Computed values

MgPd5Ga2 in I4/mmm was studied in r²SCAN, where its free-carrier plasma energy without interband screening equals 2.99 eV, its lowest of the three principal unscreened plasma energies equals 2.60 eV, its negative of the ratio of the real to the imaginary part of the permittivity at 633 nm equals 0.44, its αs (opaque sample) equals 34 %, its daylight transmission at 10 nm thickness equals 20 % and its hyperbolic spectral bandwidth Δ(ħω) equals 0.00 eV. monoclinic Ca3Ag2Si4 in #12 was studied in r²SCAN, where its free-carrier plasma energy without interband screening equals 3.45 eV, its lowest of the three principal unscreened plasma energies equals 2.12 eV, its position of the lowest plasmon resonance equals 13.42 eV, its αs (opaque sample) equals 56 %, its daylight transmission at 10 nm thickness equals 33 % and its hyperbolic spectral bandwidth Δ(ħω) equals 0.19 eV. Within r²SCAN, Mn6ZnGe6 in P6/mmm is found to have a free-carrier plasma energy without interband screening of 4.10 eV, a lowest of the three principal unscreened plasma energies of 3.36 eV, a position of the lowest plasmon resonance of 18.03 eV, an αs (opaque sample) of 42 %, a daylight transmission at 10 nm thickness of 18 % and a hyperbolic spectral bandwidth Δ(ħω) of 0.00 eV. Within r²SCAN, orthorhombic YNiGa3 in #62 is found to have a free-carrier plasma energy without interband screening of 3.69 eV, a lowest of the three principal unscreened plasma energies of 2.29 eV, a position of the lowest plasmon resonance of 14.51 eV, an αs (opaque sample) of 43 %, a daylight transmission at 10 nm thickness of 22 % and a hyperbolic spectral bandwidth Δ(ħω) of 0.00 eV. Rh2PtSn2 in Cmc21 was studied in r²SCAN, where its free-carrier plasma energy without interband screening equals 3.10 eV, its lowest of the three principal unscreened plasma energies equals 2.47 eV, its position of the lowest plasmon resonance equals 18.27 eV, its αs (opaque sample) equals 46 %, its daylight transmission at 10 nm thickness equals 25 % and its hyperbolic spectral bandwidth Δ(ħω) equals 0.00 eV. monoclinic Sr2SnGe in #11 was studied in r²SCAN, where its free-carrier plasma energy without interband screening equals 2.57 eV, its lowest of the three principal unscreened plasma energies equals 1.65 eV, its position of the lowest plasmon resonance equals 11.66 eV, its αs (opaque sample) equals 61 %, its daylight transmission at 10 nm thickness equals 25 % and its hyperbolic spectral bandwidth Δ(ħω) equals 0.00 eV. Within r²SCAN, orthorhombic Mg6Pd5Sb in #71 is found to have a free-carrier plasma energy without interband screening of 5.02 eV, a lowest of the three principal unscreened plasma energies of 4.79 eV, a position of the lowest plasmon resonance of 13.64 eV, a negative of the ratio of the real to the imaginary part of the permittivity at 633 nm of 0.76, an αs (opaque sample) of 29 % and a daylight transmission at 10 nm thickness of 29 %. Y8CTe4S3 in R-3m was studied in r²SCAN, where its free-carrier plasma energy without interband screening equals 2.25 eV, its lowest of the three principal unscreened plasma energies equals 1.51 eV, its position of the lowest plasmon resonance equals 16.57 eV, its αs (opaque sample) equals 58 %, its daylight transmission at 10 nm thickness equals 47 % and its hyperbolic spectral bandwidth Δ(ħω) equals 0.00 eV. orthorhombic La3CO2 in #71 was studied in r²SCAN, where its free-carrier plasma energy without interband screening equals 4.05 eV, its lowest of the three principal unscreened plasma energies equals 3.92 eV, its position of the lowest plasmon resonance equals 11.97 eV, its αs (opaque sample) equals 61 %, its daylight transmission at 10 nm thickness equals 66 % and its hyperbolic spectral bandwidth Δ(ħω) equals 0.00 eV. Within r²SCAN, monoclinic Ca2Ag2Sn in #15 is found to have a free-carrier plasma energy without interband screening of 2.19 eV, a lowest of the three principal unscreened plasma energies of 1.87 eV, a position of the lowest plasmon resonance of 10.59 eV, a negative of the ratio of the real to the imaginary part of the permittivity at 633 nm of 0.37, an αs (opaque sample) of 39 % and a daylight transmission at 10 nm thickness of 27 %. Within r²SCAN, MgRh5In4 in P4/mmm is found to have a free-carrier plasma energy without interband screening of 4.36 eV, a lowest of the three principal unscreened plasma energies of 3.86 eV, a position of the lowest plasmon resonance of 12.98 eV, a negative of the ratio of the real to the imaginary part of the permittivity at 633 nm of 0.06, an αs (opaque sample) of 45 % and a daylight transmission at 10 nm thickness of 29 %. orthorhombic Tb4Ni13C4 in #65 was studied in r²SCAN, where its free-carrier plasma energy without interband screening equals 2.09 eV, its lowest of the three principal unscreened plasma energies equals 1.88 eV, its position of the lowest plasmon resonance equals 13.91 eV, its negative of the ratio of the real to the imaginary part of the permittivity at 633 nm equals 0.07, its αs (opaque sample) equals 44 % and its daylight transmission at 10 nm thickness equals 27 %. Within r²SCAN+rVV10, La2SnSb4 in P-4m2 is found to have a free-carrier plasma energy without interband screening of 3.41 eV, a lowest of the three principal unscreened plasma energies of 1.84 eV, a position of the lowest plasmon resonance of 14.25 eV, an αs (opaque sample) of 47 %, a daylight transmission at 10 nm thickness of 30 % and a hyperbolic spectral bandwidth Δ(ħω) of 0.32 eV. CuAsS in R-3m was studied in r²SCAN+rVV10, where its free-carrier plasma energy without interband screening equals 3.92 eV, its lowest of the three principal unscreened plasma energies equals 3.09 eV, its position of the lowest plasmon resonance equals 19.29 eV, its αs (opaque sample) equals 54 %, its daylight transmission at 10 nm thickness equals 66 % and its hyperbolic spectral bandwidth Δ(ħω) equals 0.00 eV. orthorhombic Pt4B in #68 was studied in r²SCAN, where its free-carrier plasma energy without interband screening equals 6.19 eV, its lowest of the three principal unscreened plasma energies equals 5.92 eV, its negative of the ratio of the real to the imaginary part of the permittivity at 633 nm equals 0.45, its αs (opaque sample) equals 33 %, its daylight transmission at 10 nm thickness equals 29 % and its hyperbolic spectral bandwidth Δ(ħω) equals 0.00 eV. Within r²SCAN, orthorhombic HoOsB4 in #55 is found to have a free-carrier plasma energy without interband screening of 3.00 eV, a lowest of the three principal unscreened plasma energies of 2.69 eV, a position of the lowest plasmon resonance of 21.79 eV, an αs (opaque sample) of 55 %, a daylight transmission at 10 nm thickness of 34 % and a hyperbolic spectral bandwidth Δ(ħω) of 0.00 eV. Within r²SCAN, Y3Ag3Ga8 in Immm is found to have a free-carrier plasma energy without interband screening of 3.03 eV, a lowest of the three principal unscreened plasma energies of 2.33 eV, a position of the lowest plasmon resonance of 13.64 eV, an αs (opaque sample) of 40 %, a daylight transmission at 10 nm thickness of 15 % and a hyperbolic spectral bandwidth Δ(ħω) of 0.00 eV. tetragonal Mg9ZnGa2 in #123 was studied in r²SCAN, where its free-carrier plasma energy without interband screening equals 7.25 eV, its lowest of the three principal unscreened plasma energies equals 6.95 eV, its position of the lowest plasmon resonance equals 11.99 eV, its negative of the ratio of the real to the imaginary part of the permittivity at 633 nm equals 1.9, its αs (opaque sample) equals 16 % and its daylight transmission at 10 nm thickness equals 20 %. Within r²SCAN, triclinic Mg8InGa2 in #2 is found to have a free-carrier plasma energy without interband screening of 6.38 eV, a lowest of the three principal unscreened plasma energies of 6.00 eV, a position of the lowest plasmon resonance of 11.88 eV, a negative of the ratio of the real to the imaginary part of the permittivity at 633 nm of 1.7, an αs (opaque sample) of 15 % and a daylight transmission at 10 nm thickness of 16 %. Ir2Cu2Zn3 in P-1 was studied in r²SCAN, where its free-carrier plasma energy without interband screening equals 4.53 eV, its lowest of the three principal unscreened plasma energies equals 3.84 eV, its position of the lowest plasmon resonance equals 16.31 eV, its negative of the ratio of the real to the imaginary part of the permittivity at 633 nm equals 0.18, its αs (opaque sample) equals 38 % and its daylight transmission at 10 nm thickness equals 24 %. Within r²SCAN, Hf3Pd4Ge2Si2 in Immm is found to have a free-carrier plasma energy without interband screening of 1.86 eV, a lowest of the three principal unscreened plasma energies of 1.15 eV, a position of the lowest plasmon resonance of 18.23 eV, an αs (opaque sample) of 48 %, a daylight transmission at 10 nm thickness of 24 % and a hyperbolic spectral bandwidth Δ(ħω) of 0.00 eV. Within r²SCAN, Sr3Pd8Bi in R3m is found to have a free-carrier plasma energy without interband screening of 2.43 eV, a lowest of the three principal unscreened plasma energies of 1.94 eV, a position of the lowest plasmon resonance of 8.87 eV, a negative of the ratio of the real to the imaginary part of the permittivity at 633 nm of 0.07, an αs (opaque sample) of 45 % and a daylight transmission at 10 nm thickness of 27 %. Within r²SCAN, La2CuGa7 in P4mm is found to have a free-carrier plasma energy without interband screening of 3.49 eV, a lowest of the three principal unscreened plasma energies of 2.38 eV, a position of the lowest plasmon resonance of 13.83 eV, a negative of the ratio of the real to the imaginary part of the permittivity at 633 nm of 0.13, an αs (opaque sample) of 36 % and a daylight transmission at 10 nm thickness of 17 %. cubic URh3B in #221 was studied in r²SCAN, where its free-carrier plasma energy without interband screening equals 2.79 eV, its position of the lowest plasmon resonance equals 13.54 eV, its αs (opaque sample) equals 48 %, its daylight transmission at 10 nm thickness equals 22 % and its average imaginary part of the interband relative permittivity (800–2500 nm) equals 18.